| crystal | space group | case | theory | remark | result |
|---|---|---|---|---|---|
| naldrettite (Pd2Sb) | - | r2SCAN-relaxed structure, a < c < b | LAK | - | ρ₀λ product along a (constant mean free path approximation) 25.6 ×10⁻¹⁶ Ω m²; b-axis ρ₀λ figure of merit in the constant-mean-free-path approximation 28.6 ×10⁻¹⁶ Ω m²; (ρ₀λ)_c, constant mean free path 30.8 ×10⁻¹⁶ Ω m²; ρλ (constant λ, from direction-averaged σ) 28.2 ×10⁻¹⁶ Ω m² |
| Ni2SrGe | P6_3/mmc, No. 194 | - | DFT-r2SCAN | not checked against measurements | ρ₀λ product along a (constant mean free path approximation) 7.45 ×10⁻¹⁶ Ω m²; (ρ₀λ)_c, constant mean free path 94.0 ×10⁻¹⁶ Ω m²; orientation-averaged ρ₀λ figure of merit in the constant-mean-free-path approximation 10.8 ×10⁻¹⁶ Ω m² |